Simulation summary

## Ni₃P (Pnma, No. 62)
r2SCAN+rVV10 results
volumetric mass density: 8.00 g/cm3
energy relative to competing phases: 23 meV atom⁻¹
atomization energy per atom: 4.99 eV atom⁻¹
N(EF): 0.56 per eV per atom
experiment: Ni3P (I-4): density 7.66 g/cm³ (X-ray)

## Sr₂ScRhO₆ (P2₁/c, No. 14)
DFT-r2SCAN results
net magnetic moment μ: 0.20 μB per atom

## ordered Ba₆Ga₁.₅Al₀.₅TeO₁₂ (Amm2, No. 38), (010) face
band alignment in G0W0 (on r2SCAN's bands) results
G0W0 ionization potential of the most stable surface: 4.43 eV
E_vac − E_CBM (G_0W_0): -0.10 eV

## Ag₂MgSn₂Cl₈ (Pnn2, No. 34)
r2SCAN+rVV10, without spin-orbit coupling, averaged at 300 K, over all directions results
average effective mass of holes: 0.84 m₀

## MgBeTe₂ (I4̄2d, No. 122), Hᵢ center
r2SCAN+rVV10, against HSE06's band edges results
donor transition level below the conduction band minimum: 1.88 eV
acceptor ionization energy ΔEA from the valence band edge: 0.98 eV
depth ΔE of the deepest defect level from the closer of Ec and Ev: 0.98 eV
formation energy of interstitial H⁺ with the Fermi level at the valence band maximum: 1.00 eV

## In2Ti4O9 (P-1)
DFT-HSE06 results
computed minimum direct energy gap: 1.93 eV

## K₃BiO (P2₁/m, No. 11)
r2SCAN+rVV10 results
volumetric mass density: 3.62 g/cm3
energy relative to competing phases: 21 meV atom⁻¹
atomization energy per atom: 2.61 eV atom⁻¹

## CsCuNpS₃ (Cmcm, No. 63)
DFT-r2SCAN results
remark: the magnetic order is undecided
maximum atomic magnetic moment μ_max: 2.98 μ_B
magnetic polarization J: 0.22 T

## Be₂Si₅O₁₂ (C2, No. 5)
DFT-r2SCAN results
incompressibility: 65 GPa

## BaTiN₂ (P4/nmm, No. 129)
DFT-r2SCAN results
modulus of rigidity (G): 49.3 GPa
Young's modulus of elasticity: 129 GPa

## Ba₂PbMoO₆ (P2₁/c, No. 14)
r2SCAN+rVV10, without spin-orbit coupling, averaged at 300 K, over all directions results
average effective mass of holes: 0.44 m₀

## ScHf₃C₄ (P2/m, No. 10)
DFT-r2SCAN results
volumetric mass density: 10.13 g/cm3
energy relative to competing phases: 14 meV atom⁻¹
atomization energy per atom: 7.65 eV atom⁻¹
N(EF): 0.15 per eV per atom

## LiNiBi (F4̄3m, No. 216), (110) face
DFT-r2SCAN results
r2SCAN molecular adsorption energy of H₂: -0.42 eV

## SrRuO₃(O₂) (P1̄, No. 2)
r2SCAN+U results
maximum atomic magnetic moment μ_max: 1.58 μ_B
magnetic polarization J: 0.00 T
energy of the lowest non-ferromagnetic order relative to the ferromagnetic state: -106 meV per magnetic atom

## Zr3Ti6SbO20 (P1)
DFT-r2SCAN results
computed minimum direct energy gap: 1.51 eV

## Ca₂Al₆O₁₁ (P4₂/mnm, No. 136), (110) face
DFT-r2SCAN results
specific surface energy: 2.01 J/m²

## V₇SiO₂₀ (P1, No. 1)
r2SCANh results
atomic volume: 13.7 Å³ per atom

## Cu3Cd2In3Si4S16 (P-4)
DFT-HSE06 results
computed minimum direct energy gap: 2.82 eV
computed electronic band gap Eg with SOC included: 2.62 eV

## MgScHf₂N₄ (Pmma, No. 51)
DFT-r2SCAN results
formation energy from the elements: -1.90 eV atom⁻¹

## NaAuSc₆I₁₂ (R3̄, No. 148)
DFT-HSE06 results
computed minimum direct energy gap: 1.29 eV

## BaHf(PO₄)₂ (C2/m, No. 12)
DFT-r2SCAN results
incompressibility: 63 GPa

## Fe₂MnSi (Fm3̄m, No. 225)
DFT-r2SCAN results
computed E_gap: 0.00 eV

## TaAl₂Ge (I4/mmm, No. 139)
DFT-r2SCAN results
incompressibility: 143 GPa

## Hf₆Pd₁₆AlSi₆ (Fm3̄m, No. 225)
DFT-r2SCAN results
atomic volume: 15.4 Å³ per atom

## CaYGaSe₄ (Pnma, No. 62)
r2SCAN+rVV10 results
volumetric mass density: 4.36 g/cm3
energy relative to competing phases: 6 meV atom⁻¹
atomization energy per atom: 4.60 eV atom⁻¹

## Ba₂Sr₃O(O₂)₄ (P1, No. 1)
derived from HSE06, and from the study of self-trapping (r2SCAN, with the carrier's self-interaction removed), with any spin-orbit correction results
computed bandgap with any SOC correction, minus the depth of the hole polaron level: 2.14 eV

## VTcSi4 (P21/m), (102) surface
DFT-r2SCAN results
specific surface energy: 2.07 J/m²

## Sc₄Ta₂C₅ (P2/m, No. 10)
DFT-r2SCAN results
volumetric mass density: 6.94 g/cm3
energy relative to competing phases: 8 meV atom⁻¹
atomization energy per atom: 7.13 eV atom⁻¹
N(EF): 0.27 per eV per atom

## Ac₂Ti₂O₇ (Fd3̄m, No. 227)
r2SCAN+U results
incompressibility: 178 GPa

## Ca2Ti5O9 (P1)
r2SCAN+U results
net magnetic moment μ: 0.00 μB per atom

## PdPt₃As₅P₃ (R3, No. 146)
DFT-r2SCAN results
atomic volume: 17.2 Å³ per atom

## Cu₂Ga₄O₇ (C2/m, No. 12)
r2SCAN+U results
net magnetic moment μ: 0.00 μB per atom